Task: estimate the PBEsol result for C2NaS2 (space group C2/m, #12).
Answer: volume 20 Å³/atom

Q: What does HSE06 give for ordered Zr0.5Ti0.5O (space group P321, #150)?
A: The volume is 11 Å³/atom.

Q: What does MACE-MPA-0 (machine-learned potential) give for Cs2KMoI6 (space group Fm-3m)?
A: The volume is 48 Å³/atom.

Task: estimate the r²SCAN result for thortveitite-type scandium pyrogermanate (ε_biax = -1.5% in the (100) plane).
Answer: volume 12 Å³/atom

Task: estimate the r²SCAN result for AgInN2Ti4 (space group P-6m2, #187).
Answer: volume 14 Å³/atom

Q: What does SevenNet-l3i5 (machine-learned potential) give for CoAl2 (space group P4/mmm)?
A: The volume is 15 Å³/atom.

Task: estimate the PBEsol result for ordered AlP0.5Sb0.5 (space group R3m, #160) (pressure: 4 GPa).
Answer: volume 23 Å³/atom

Q: What does B3LYP give for O2PbZn (space group Pnma, #62) (pressure: 8 GPa)?
A: The volume is 15 Å³/atom.

Q: What does MACE-MPA-0 (machine-learned potential) give for GaGe2InO7 (space group Imma, #74)?
A: The volume is 10 Å³/atom.

Task: estimate the r²SCAN result for CuGaRhTi (space group F-43m, #216) (ε_biax = +1.2% in the (111) plane).
Answer: volume 14 Å³/atom

Q: What does r²SCAN give for C2Ti3 (space group C2/m, #12)?
A: The volume is 12 Å³/atom.

Task: estimate the LDA result for ClI3Ti (space group P63mc, #186) (pressure: 3 GPa).
Answer: volume 31 Å³/atom

Task: estimate the PBEsol result for BCaCsN2 (space group I-4m2, #119).
Answer: volume 24 Å³/atom

Task: estimate the HSE06 result for FeGeIrRh (space group F-43m, #216).
Answer: volume 14 Å³/atom

Q: What does PBEsol give for BrLaO2Pb (space group I4mm, #107)?
A: The volume is 21 Å³/atom.

Q: What does HSE06+D3(BJ) give for CuS3Si (space group Pmma, #51)?
A: The volume is 20 Å³/atom.